Within harmonic transition-state theory on optB88-vdW//rev-vdW-DF2, the reaction SiH3SiH2* → SiH3* + SiH2* on Si-terminated Mo3Si(110) (remark: the same calculation in rev-vdW-DF2 missed its lab check on barriers; an adsorbate has partly split) is found to have a log₁₀ of the forward rate constant k_f (s⁻¹) at 200 °C of 8.8, a log₁₀ of the forward rate constant k_f (s⁻¹) at 300 °C of 9.6 and a log₁₀ of the forward rate constant k_f (s⁻¹) at 400 °C of 10.1.
Within harmonic transition-state theory on r²SCAN+rVV10//rev-vdW-DF2, the Cl-transfer step from adsorbed BCl3 to the Rh(211) surface, BCl3* → BCl2* + Cl* (remark: the same calculation in rev-vdW-DF2 missed its lab check on barriers; the slab's lower magnetic state isn't used) is found to have a log₁₀ of the forward rate constant k_f (s⁻¹) at 200 °C of 12.2, a log₁₀ of the forward rate constant k_f (s⁻¹) at 300 °C of 12.3, a log₁₀ of the forward rate constant k_f (s⁻¹) at 400 °C of 12.4, a log10 of the reverse rate constant in s⁻¹ at 300 °C, per site at unit coverages of 2.8 and a log10 of the reaction probability per incident gas molecule at 300 °C of 0.0.
Within harmonic transition-state theory on optB88-vdW//rev-vdW-DF2, cleavage of fluorine from surface-bound SiF3CH3, with SiF2CH3 and F both staying adsorbed, on tetragonal MoSi2(112) terminated by silicon (remark: the same calculation in rev-vdW-DF2 missed its lab check on barriers) is found to have a log₁₀ of the forward rate constant k_f (s⁻¹) at 200 °C of 1.1, a log₁₀ of the forward rate constant k_f (s⁻¹) at 300 °C of 3.0, a log₁₀ of the forward rate constant k_f (s⁻¹) at 400 °C of 4.4, a log10 of the reverse rate constant in s⁻¹ at 300 °C, per site at unit coverages of -3.1 and a log10 of the reaction probability per incident gas molecule at 300 °C of -9.4.
the reaction Al(CH3)Br* → Al(CH3)* + Br* on Al/Sc-terminated Al3Sc(111) was studied in harmonic transition-state theory on RPBE//rev-vdW-DF2, where its log₁₀ of the forward rate constant k_f (s⁻¹) at 200 °C equals 10.5, its log₁₀ of the forward rate constant k_f (s⁻¹) at 300 °C equals 10.8, its log₁₀ of the forward rate constant k_f (s⁻¹) at 400 °C equals 11.1 and its log10 of the reverse rate constant in s⁻¹ at 300 °C, per site at unit coverages equals 10.5.
the reaction Ru(chd)(CO)3* → Ru(chd)(CO)2* + CO* on Ru(0001) (chd: 1,3-cyclohexadiene) was studied in harmonic transition-state theory on optB88-vdW//rev-vdW-DF2 (remark: the same calculation in rev-vdW-DF2 missed its lab check on barriers), where its log₁₀ of the forward rate constant k_f (s⁻¹) at 200 °C equals 12.0, its log₁₀ of the forward rate constant k_f (s⁻¹) at 300 °C equals 12.2, its log₁₀ of the forward rate constant k_f (s⁻¹) at 400 °C equals 12.4, its log10 of the reverse rate constant in s⁻¹ at 300 °C, per site at unit coverages equals 5.1 and its log10 of the reaction probability per incident gas molecule at 300 °C equals 0.0.
Within harmonic transition-state theory on r²SCAN+rVV10//rev-vdW-DF2, the H-transfer step from adsorbed BH2Cl to the Mo(110) surface, BH2Cl* → BHCl* + H* (remark: the same calculation in rev-vdW-DF2 missed its lab check on barriers) is found to have a log₁₀ of the forward rate constant k_f (s⁻¹) at 200 °C of 9.4, a log₁₀ of the forward rate constant k_f (s⁻¹) at 300 °C of 10.2, a log₁₀ of the forward rate constant k_f (s⁻¹) at 400 °C of 10.7, a log10 of the reverse rate constant in s⁻¹ at 300 °C, per site at unit coverages of 8.0 and a log10 of the reaction probability per incident gas molecule at 300 °C of 0.0.
the reaction AlH(acac)* → Al(acac)* + H* on Al-terminated RuAl(100) (acac: acetylacetonate) was studied in harmonic transition-state theory on rev-vdW-DF2 (remark: this method missed its lab check on barriers), where its log₁₀ of the forward rate constant k_f (s⁻¹) at 200 °C equals 1.7, its log₁₀ of the forward rate constant k_f (s⁻¹) at 300 °C equals 3.8, its log₁₀ of the forward rate constant k_f (s⁻¹) at 400 °C equals 5.3 and its log10 of the reverse rate constant in s⁻¹ at 300 °C, per site at unit coverages equals 8.5.
Within harmonic transition-state theory on optB88-vdW//rev-vdW-DF2, CH4 dissociation to CH3 + H on Ir(111) with 7.8 preadsorbed CH3 per nm² (lateral cell area: 1.03 nm²) (remark: the same calculation in rev-vdW-DF2 missed its lab check on clean surfaces' barriers; the barrier may be too high, as the path starts above the reactants' lowest state) is found to have a log₁₀ of the forward rate constant k_f (s⁻¹) at 200 °C of -11.0, a log₁₀ of the forward rate constant k_f (s⁻¹) at 300 °C of -7.5, a log₁₀ of the forward rate constant k_f (s⁻¹) at 400 °C of -5.0, a log10 of the reverse rate constant in s⁻¹ at 300 °C, per site at unit coverages of 7.3 and a log10(s_r) at 300 °C, with s_r the reactive sticking coefficient without blocking by the layer of -18.8.
the reaction CH2CCH* → CH2C* + CH* on Si/Ti-terminated C54-TiSi2(131) (axes a < b < c) was studied in harmonic transition-state theory on RPBE//rev-vdW-DF2 (remark: a much lower path may exist), where its log₁₀ of the forward rate constant k_f (s⁻¹) at 200 °C equals 2.4, its log₁₀ of the forward rate constant k_f (s⁻¹) at 300 °C equals 4.4, its log₁₀ of the forward rate constant k_f (s⁻¹) at 400 °C equals 5.7 and its log10 of the reverse rate constant in s⁻¹ at 300 °C, per site at unit coverages equals 4.1.
Within harmonic transition-state theory on rev-vdW-DF2, CH3CH2CH3* → CH3CH2CH2* + H* on Ni/Si-terminated NiSi(111) (remark: this method missed its lab check on barriers) is found to have a log₁₀ of the forward rate constant k_f (s⁻¹) at 200 °C of 0.9, a log₁₀ of the forward rate constant k_f (s⁻¹) at 300 °C of 2.8, a log₁₀ of the forward rate constant k_f (s⁻¹) at 400 °C of 4.2, a log10 of the reverse rate constant in s⁻¹ at 300 °C, per site at unit coverages of -4.1 and a log10 of the reaction probability per incident gas molecule at 300 °C of -9.5.
Within harmonic transition-state theory on optB88-vdW//rev-vdW-DF2, CH2CHNH2* → CH2CHNH* + H* on Al/Ni-terminated NiAl(110) (remark: the same calculation in rev-vdW-DF2 missed its lab check on barriers) is found to have a log₁₀ of the forward rate constant k_f (s⁻¹) at 200 °C of 5.7, a log₁₀ of the forward rate constant k_f (s⁻¹) at 300 °C of 6.9, a log₁₀ of the forward rate constant k_f (s⁻¹) at 400 °C of 7.9, a log10 of the reverse rate constant in s⁻¹ at 300 °C, per site at unit coverages of 4.9 and a log10 of the reaction probability per incident gas molecule at 300 °C of -4.4.